DFT results

When substitutional Bi in diamond cubic elemental silicon (defect charge +1, conc. 1E20 cm-3, temp. 300 K, relaxation-time approx., w/o free-carrier scattering) is calculated with r²SCAN + T-matrix and Boltzmann transport (remark: this method missed its lab check on dopants that give free carriers), the frequency below which phonons contribute 50% of κ_L is 3.9 THz and the phonon MFP Λ at κ_cum/κ_L = 50% is 72 nm.
We ran transition-state theory on HSE06-D3(BJ)//r²SCAN+rVV10 with a ωB97M-V cluster correction on the reaction O-SiH2(NEt2)* + H → O-SiH2(NEtCHMe)* + H2 (hydrogen abstraction by a radical; following O-H* + SiH2(NEt2)2 → O-SiH2(NEt2)* + HNEt2; the grafted Si is bonded to one O of the surface) on α-cristobalite SiO2(101) with a single-silanol density of 4.9 nm⁻² (cell area 1.63 nm²) (remark: not checked against measurements) and found that its log10 of the reaction rate per free site (s⁻¹) from the gas phase at 1 Torr and 100 °C is 2.6, its log10 of the reaction rate per free site (s⁻¹) from the gas phase at 1 Torr and 200 °C is 3.2, its log10 of the reaction rate per free site (s⁻¹) from the gas phase at 1 Torr and 300 °C is 3.5 and its log10 of the reaction rate per free site (s⁻¹) from the gas phase at 1 Torr and 400 °C is 3.8.
We ran HISS on interstitial O in a-InGaZnO4 at a reduced density of 5.24 g/cm³ (at a site where it rests at charge 0 as a peroxide ion, with O bonded to Ga at 1.99 Å, In at 2.21 Å, and O bonded to Zn at 2.07 Å, In at 2.25 Å, Zn at 2.29 Å, Fermi level at the conduction band minimum, against ½O2) (remark: a learned potential made the glass; not checked against measurements, and a related check on crystals missed; a single hole may be bound too weakly; one site in one model; a lower form of another sort isn't counted) and found that its defect formation energy, q = -1 is 0.03 eV.
When interstitial Ga in wurtzite aluminium nitride in P63mc (ground-state configuration along the migration path) is calculated with r2SCAN (remark: a rival form or path lies close; not checked against measurements), the lowest principal value of the elastic dipole tensor for q = +3, E_F = E_VBM (positive = expansive) is 5.3 eV, the P_2 (principal elastic dipole components ordered P_1 ≤ P_2 ≤ P_3, positive = expansive), q = +3, E_F = E_VBM is 7.5 eV and the maximum principal elastic dipole, charge +3, E_F − E_VBM = 0 (positive for expansion) is 30.8 eV.
We ran one-shot HSE06 on r²SCAN+rVV10 orbitals and geometries on a substrate-free ZrO2 film with a thickness of 8 cation layers, cut parallel to the (011) plane of the polar Pca21 crystal (c as the polar axis, uptake of 1 H2O per surface plus transfer of 1 H⁺ from the positive to the negative surface, cell area 38 Å²) (remark: not checked against measurements; sensitive to the arrangement of H; the k-mesh can miss a band edge) and found that its ionisation potential at the positive polar surface is 7.66 eV, its E_vac − E_VBM at the negative polar surface is 7.54 eV, its E_ea (positively polarised face) is 2.42 eV, its P− surface electron affinity is 2.30 eV and its calculated E_g (counting any surface states) is 5.24 eV.
We ran LDA on r²SCAN+rVV10 geometries on a t-HfO2 (001) slab in vacuum (P42/nmc, 4 cation layers) (orientation given in the axes of a 3.6 × 3.6 × 5.2 Å cell, both faces clean) (remark: not checked against measurements; it may have no barrier to the lower form; only metastable) and found that its surface energy γ (mean of both faces) is 1.73 J/m^2, its relative energy with the bulk monoclinic (P21/c) phase set to zero is 800.4 meV per cation and its vacuum-level difference ΔE_vac between the two sides (absolute value) is 0.00 eV.
When cyclo[C(CH2CH3)CH2CH2CH2CH2] adsorbed on Ni-terminated δ-Ni2Si(100) (axes b < a < c) is calculated with rev-vdW-DF2, the q_Bader(ads) is -0.06 e, the ΔΦ_ads at an area of 1.05 nm² per adsorbate is -1.07 eV and the highest-frequency harmonic mode of the adsorbate is 3024 1/cm.
We ran PW6B95-D3(BJ)//ωB97X-D3(BJ) on the gas-phase reaction Hf(CH3O)(MeCp)2(CH3) + SiH3OH → Hf(OSiH3)(CH3O)(MeCp)2 + CH4 (second reactant: a molecular model of a lone silanol, in its smallest model; surface modeled: silica) (remark: not checked against measurements) and found that its H(products) − H(reactants) at 298 K is -182.7 kJ/mol.
We ran r²SCAN+rVV10 on rescaled rev-vdW-DF2 geometries on Zn in place of one W atom 4.4 Å below the W(110) surface (remark: the same calculation in rev-vdW-DF2 missed its lab check on pure metals) and found that its formation energy of substitutional Zn on the W site (referenced to the elemental solids) is 1.19 eV.
When O_i in a-In-Ga-Zn-O (In:Ga:Zn = 2:1:1) (at a site where it rests at charge 0 as a peroxide ion, with O bonded to In at 2.19 Å, In at 2.19 Å, and O bonded to Zn at 1.94 Å, Zn at 2.04 Å, Fermi level at the conduction band minimum, against ½O2) is calculated with r2SCAN (remark: a learned potential made the glass; not checked against measurements, and a related check on crystals missed; one site in one model), the defect formation energy, q = 0 is 0.73 eV and the defect formation energy, q = -2 is -0.85 eV.
When Sc-doped zinc-blende GaN (25% of cations replaced) (stress-free, Ga36Sc12N48 SQS supercell, one configuration) is calculated with HSE06 on r²SCAN+rVV10 geometries (remark: not checked against measurements), the energy difference from the wurtzite phase, E − E_wurtzite is 21.7 meV per formula unit.
When P atom adsorbed on the Mo(321) surface is calculated with rev-vdW-DF2, the q_Bader(ads) is -0.80 e, the ΔΦ_ads at an area of 1.11 nm² per adsorbate is 0.09 eV and the highest-frequency harmonic mode of the adsorbate is 292 1/cm.
When SnO2 (P42/mnm) at a substitutional Hf doping level of 8.6×10²⁰/cm³ (3.12% of Sn positions) (periodic dopants in the neutral charge state, lattice vectors of the r2SCAN-relaxed undoped host, spin-orbit effects omitted) is calculated with HSE06 on r²SCAN geometries (remark: not checked against measurements), the shift of the valence band maximum on doping, referenced to the host atomic cores is 0.005 eV, the VBM spectral weight is 100 %, the Hf share of the VB edge is 0.0 %, the CBM energy of the doped crystal relative to the pristine CBM, after alignment at the host cores is 0.120 eV, the unfolded spectral weight of the conduction band minimum is 97 % and the percentage contribution of hafnium to the conduction band minimum (CBM) is 0.6 %.
When the reaction O-H* + MoO2Br2 → O-MoOBr2(OH)* on amorphous MoO3 with 4.1 × 10¹⁴ OH/cm² (model of Mo native oxide) (surface cell area 1.46 nm²) is calculated with r²SCAN+rVV10 (remark: this method missed its lab check on barriers; from a constrained structure, not a true saddle; one patch of a glass that a learned potential made), the activation barrier relative to the adsorbed state is 0.54 eV and the transition-state energy relative to the separated reactants is -0.43 eV.
We ran LAK on r²SCAN geometries on InAs (space group F-43m) doped with 2.8×10²⁰ cm⁻³ Si occupying 1.56% of the As sublattice (ordered neutral dopants, r2SCAN+rVV10 lattice parameters of the pristine host, spin-orbit coupling neglected) (remark: the same calculation in HSE06 missed its lab check) and found that its calculated doping-induced band gap change between the host-like band edges is -0.017 eV.
When Sb replacing Cu at the Σ5 [001](310) symmetrical tilt boundary of fcc Cu (0 K tensile test normal to the grain boundary with no lateral cell relaxation, one Sb atom for every 0.20 nm² of boundary, 40-site bicrystal model measuring 3.6 Å in its narrowest direction with a boundary every 12 Å) is calculated with r2SCAN, the mean lateral stress (at the highest normal stress, tension positive) is 8.7 GPa and the shear stress on the boundary plane (at the highest normal stress) is 0.0 GPa.